Calculated properties

amorphous In-Ga-Zn-O (In:Ga:Zn = 1:4:1), Ga atom (bonded to 4 O; 3.66 Å from the defect) at an O vacancy (charge +2; the missing O was bonded to 1 In and 2 Ga; nearest metals Ga at 2.6 Å, In at 2.7 Å, Ga at 3.1 Å, Ga at 3.3 Å and Zn at 3.4 Å)
functional: LAK on r2SCAN geometries
remark: such values missed their lab check; a learned potential made the glass; includes a lasting rearrangement of the glass
quadrupole coupling C_Q of ⁷¹Ga: 20.7 MHz

gaseous ZnMe(CH2SiMe3), name: methyl(trimethylsilylmethyl)zinc
functional: B2GP-PLYP-D3(BJ)//ωB97X-D3(BJ)
remark: not checked against measurements; more diffuse functions might bind the anion more; the ion is at best metastable
adiabatic electron affinity: -0.37 eV
anion vertical detachment energy: 0.15 eV

substitutional fluorine impurity (F_O) in amorphous InGaZnO₄, charge -1, as a fluoride ion, with two electrons trapped near it, with F bonded to Zn at 2.06 Å, In at 2.29 Å, In at 2.59 Å
functional: DFT-r2SCAN
remark: a learned potential made the glass; the ion has left its site, so it's more like an interstitial near a neutral vacancy
highest harmonic wavenumber of the defect's atoms, with the host held: 339 cm-1
Bader charge of that F: -0.83 e

H₂O(ads) → OH(ads) + H(ads) on Ir(111) at a F precoverage of 13.6 nm⁻², supercell area of 1.03 nm²
functional: optB88-vdW//rev-vdW-DF2
remark: not checked against measurements
reaction energy (each species adsorbed separately): 1.37 eV